Boltzmann transport at a constant relaxation time (r2SCAN's bands fitted to HSE06's, with spin-orbit coupling) predicts that ordered BiSbTe1.5Se1.5 (space group R3m, No. 160) (temperature: 600, bands: hse06, doping: 19) has an n-type Seebeck coefficient S (10¹⁹ cm⁻³, 600 K, CRTA) of -64 uV/K, an electron conductivity effective mass at 600 K and a carrier concentration of 10¹⁹ cm⁻³ of 0.34 mₑ, a Fermi surface complexity factor at an electron concentration of 10¹⁹ cm⁻³ and 600 K of 1.0, a peak thermoelectric power factor (PF) for electrons at 600 K with a constant relaxation time of 10 fs of 4.4 μW/(cm K²), a best-axis power factor S²σ at optimal electron doping at 600 K for a relaxation time of 10 fs of 19.1 μW/(cm K²) and an n-type PF_best/PF_worst at 600 K and the optimal doping for the best axis of 1.0.
Boltzmann transport at a constant relaxation time (r2SCAN's bands fitted to HSE06's, with spin-orbit coupling) predicts that kesterite Cu2ZnSiTe4 (temperature: 600, bands: hse06, doping: 19) has an n-type Seebeck coefficient S (10¹⁹ cm⁻³, 600 K, CRTA) of -318 uV/K, an electron conductivity effective mass at 600 K and a carrier concentration of 10¹⁹ cm⁻³ of 0.38 mₑ, a Fermi surface complexity factor at an electron concentration of 10¹⁹ cm⁻³ and 600 K of 1.9, a peak thermoelectric power factor (PF) for electrons at 600 K with a constant relaxation time of 10 fs of 16.5 μW/(cm K²), a best-axis power factor S²σ at optimal electron doping at 600 K for a relaxation time of 10 fs of 23.8 μW/(cm K²) and an n-type PF_best/PF_worst at 600 K and the optimal doping for the best axis of 4.9.
Boltzmann transport at a constant relaxation time (r2SCAN's bands fitted to HSE06's, with spin-orbit coupling) gives CuAlTeS (space group Cc, No. 9) (temperature: 600, bands: hse06, doping: 19) an n-type Seebeck coefficient S (10¹⁹ cm⁻³, 600 K, CRTA) of -394 uV/K, an electron conductivity effective mass at 600 K and a carrier concentration of 10¹⁹ cm⁻³ of 0.44 mₑ, a Fermi surface complexity factor at an electron concentration of 10¹⁹ cm⁻³ and 600 K of 3.8, a peak thermoelectric power factor (PF) for electrons at 600 K with a constant relaxation time of 10 fs of 29.6 μW/(cm K²), a best-axis power factor S²σ at optimal electron doping at 600 K for a relaxation time of 10 fs of 30.9 μW/(cm K²) and an n-type PF_best/PF_worst at 600 K and the optimal doping for the best axis of 1.1.
Boltzmann transport at a constant relaxation time (r2SCAN's bands fitted to HSE06's, with spin-orbit coupling) gives Na6WP4 (space group P6_3mc, No. 186) (temperature: 600, bands: hse06, doping: 19) an n-type Seebeck coefficient S (10¹⁹ cm⁻³, 600 K, CRTA) of -520 uV/K, an electron conductivity effective mass at 600 K and a carrier concentration of 10¹⁹ cm⁻³ of 2.60 mₑ, a Fermi surface complexity factor at an electron concentration of 10¹⁹ cm⁻³ and 600 K of 1.2, a peak thermoelectric power factor (PF) for electrons at 600 K with a constant relaxation time of 10 fs of 17.9 μW/(cm K²), a best-axis power factor S²σ at optimal electron doping at 600 K for a relaxation time of 10 fs of 27.6 μW/(cm K²) and an n-type PF_best/PF_worst at 600 K and the optimal doping for the best axis of 2.1.
Boltzmann transport at a constant relaxation time (r2SCAN's bands fitted to HSE06's, with spin-orbit coupling) gives Sb2Te2S (space group R-3m) (temperature: 600, bands: hse06, doping: 19) an n-type Seebeck coefficient S (10¹⁹ cm⁻³, 600 K, CRTA) of -267 uV/K, an electron conductivity effective mass at 600 K and a carrier concentration of 10¹⁹ cm⁻³ of 0.20 mₑ, a Fermi surface complexity factor at an electron concentration of 10¹⁹ cm⁻³ and 600 K of 3.0, a peak thermoelectric power factor (PF) for electrons at 600 K with a constant relaxation time of 10 fs of 26.6 μW/(cm K²), a best-axis power factor S²σ at optimal electron doping at 600 K for a relaxation time of 10 fs of 56.0 μW/(cm K²) and an n-type PF_best/PF_worst at 600 K and the optimal doping for the best axis of 1.1.
a constant relaxation time in r2SCAN with spin-orbit coupling predicts that LiGe3SbTe5 (space group R3m) (temperature: 600, doping: 19) has an n-type Seebeck coefficient S (10¹⁹ cm⁻³, 600 K, CRTA) of -220 uV/K and a p-type Seebeck coefficient S (10¹⁹ cm⁻³, 600 K, CRTA) of 302 uV/K.